Al6As5Sb [P3m1], -3% equibiaxial strain in (0001)
functional: PBE0-1/3
calculated smallest direct gap: 2.705 eV